Simulation summary

α-cristobalite SiO2(101) at a coverage of 4.9 Cl nm⁻², tricarbonyl(trimethylenemethane)ruthenium adsorbed, in-plane cell area 1.63 nm² | optB88-vdW//r²SCAN+rVV10 (remark: not checked against measurements) | energy of molecular adsorption, with negative values meaning bound -0.60 eV
Ru (0001), bare, (cyclopentadienyl)tris(dimethylamido)hafnium adsorbed on a full inhibitor layer of 3-hexyne (bound by hexyne → C6H9* + ½ H2; 3.2 per nm²), in-plane cell area 1.57 nm² | optB88-vdW//r²SCAN+rVV10 (remark: not checked against measurements) | energy of molecular adsorption, with negative values meaning bound -1.04 eV
W (110), bare, MoOF4 adsorbed on a full inhibitor layer of (dimethylamino)trimethylsilane (bound by SiMe3(NMe2) → SiC5H14N* + ½ H2; 2.0 per nm²), in-plane cell area 1.48 nm² | r²SCAN+rVV10 (remark: not checked against measurements) | energy of molecular adsorption, with negative values meaning bound -2.01 eV
bare Pt(111), tricarbonyl(trimethylenemethane)ruthenium adsorbed, 1.07 nm² cell | RPBE//r²SCAN+rVV10 (remark: not checked against measurements; its electronic state is in doubt; the adsorbed molecule has a nearly broken bond) | energy of molecular adsorption, with negative values meaning bound -1.03 eV
hydroxylated (-111) surface of monoclinic ZrO2, with 4.5 bridging OH groups per nm², tetrakis(dimethylamido)hafnium adsorbed on a full inhibitor layer of butylphosphonic acid (bound by BuPO3H2 + OH* → PC4H10O3* + H2O; 4.5 per nm²), in-plane cell area 1.33 nm² | optB88-vdW//r²SCAN+rVV10 (remark: not checked against measurements; the reference layer relaxed to a lower form) | energy of molecular adsorption, with negative values meaning bound -1.00 eV
bare C54-TiSi2(001), MoO2Cl2 adsorbed on a full inhibitor layer of aniline (bound by aniline → C6H6N* + H*; 4.5 per nm²), 1.57 nm² cell | rev-vdW-DF2//r²SCAN+rVV10 (remark: not checked against measurements; it binds more strongly between the inhibitors; the slab has a lower form) | energy of molecular adsorption, with negative values meaning bound -0.33 eV
Cu (111), bare, HfCl4 adsorbed on a full inhibitor layer of 1-hexyne (bound by BuCCH → C6H9* + ½ H2; 6.1 per nm²), in-plane cell area 1.48 nm² | rev-vdW-DF2//r²SCAN+rVV10 (remark: not checked against measurements) | energy of molecular adsorption, with negative values meaning bound -0.28 eV
Mo (110), bare, MoCl5 adsorbed on a full inhibitor layer of thiophene (bound by thiophene → C4H4S*; 2.6 per nm²), less one molecule per cell,, in-plane cell area 1.54 nm² | optB88-vdW//r²SCAN+rVV10 (remark: not checked against measurements) | energy of molecular adsorption, with negative values meaning bound -3.68 eV
amorphous Si3N4 with 4.3 NH2 and 4.3 NH per 100 Å² of surface, imidazole adsorbed, in-plane cell area 1.16 nm² | rev-vdW-DF2//r²SCAN+rVV10 (remark: not checked against measurements; one patch of a glass that a learned potential made; the slab has a lower form) | energy of molecular adsorption, with negative values meaning bound -0.90 eV
bare Si(100), with buckled dimers (p(2×2)), SnCl4 adsorbed, 1.18 nm² cell | optB88-vdW//r²SCAN+rVV10 (remark: not checked against measurements; a lower, reacted state exists) | energy of molecular adsorption, with negative values meaning bound -0.73 eV
amorphous Al2O3 with 7.2 OH per 100 Å² of surface, tetrakis(dimethylamido)hafnium adsorbed on a full inhibitor layer of (dimethylamino)trimethylsilane (bound by SiMe3(NMe2) + H* → SiC3H9* + C2H7N; 2.7 per nm²), in-plane cell area 1.11 nm² | r²SCAN+rVV10 (remark: not checked against measurements; one patch of a glass that a learned potential made; the slab has a lower form) | energy of molecular adsorption, with negative values meaning bound -0.80 eV
AlN(0001), with NH2 on three in four of the top Al atoms and NH3 on the rest, carrying the product of N-H* + MoO2Cl2 → N-MoO2Cl* + HCl, H2 adsorbed, 1.00 nm² cell | ωB97M-V//r²SCAN+rVV10 (remark: not checked against measurements; the polar slab has an unscreened field; the precursor's own reaction is doubtful; the reference surface relaxed to a lower form) | energy of molecular adsorption, with negative values meaning bound -0.11 eV
amorphous TiO2 with 4.1 OH per 100 Å² of surface, TiCl4 adsorbed on a full inhibitor layer of aniline (bound by aniline + OH* → C6H6N* + H2O; 2.7 per nm²), in-plane cell area 1.46 nm² | rev-vdW-DF2//r²SCAN+rVV10 (remark: not checked against measurements; one patch of a glass that a learned potential made) | energy of molecular adsorption, with negative values meaning bound -1.57 eV
clean TiN(100), tricarbonyl(trimethylenemethane)ruthenium adsorbed on a full inhibitor layer of acetylacetone (enol) (bound by Hacac → C5H7O2* + ½ H2; 3.4 per nm²), in-plane cell area 1.78 nm² | rev-vdW-DF2//r²SCAN+rVV10 (remark: not checked against measurements; its electronic state is in doubt) | energy of molecular adsorption, with negative values meaning bound -0.38 eV
amorphous HfO2 with 6.7 OH per nm², (cyclopentadienyl)trimethoxohafnium adsorbed on a full inhibitor layer of bis(dimethylamino)dimethylsilane (bound by SiMe2(NMe2)2 + H* → SiC4H12N* + C2H7N; 1.7 per nm²), 1.19 nm² cell | HSE06-D3(BJ)//r²SCAN+rVV10 (remark: not checked against measurements; one patch of a glass that a learned potential made) | energy of molecular adsorption, with negative values meaning bound -0.95 eV
amorphous Ta2O5 with 4.7 OH per 100 Å² of surface, tetrakis(dimethylamido)hafnium adsorbed on a full inhibitor layer of butanethiol (bound by BuSH + OH* → C4H9S* + H2O; 3.1 per nm²), less one molecule per cell,, in-plane cell area 1.27 nm² | ωB97M-V//r²SCAN+rVV10 (remark: not checked against measurements; one patch of a glass that a learned potential made; the slab has a lower form) | energy of molecular adsorption, with negative values meaning bound -1.90 eV
amorphous Si2N2O slab bearing NH2 (1.7 nm⁻²), OH (3.4 nm⁻²) and NH (3.4 nm⁻²), MoOCl4 adsorbed, in-plane cell area 1.18 nm² | HSE06-D3(BJ)//r²SCAN+rVV10 (remark: not checked against measurements; one patch of a glass that a learned potential made; the slab has a lower form) | energy of molecular adsorption, with negative values meaning bound -1.25 eV
amorphous WO3 slab with a surface OH density of 4.1 per nm², modeling the native oxide on tungsten, MoCl5 adsorbed, in-plane cell area 1.46 nm² | rev-vdW-DF2//r²SCAN+rVV10 (remark: not checked against measurements; one patch of a glass that a learned potential made) | energy of molecular adsorption, with negative values meaning bound -1.20 eV